Simulation summary

With r2SCAN-D4//ωB97X-D3(BJ), we obtain for gaseous Ni(CH3N(CH3)NH)Cp an ET − ES of 36.4 kJ/mol.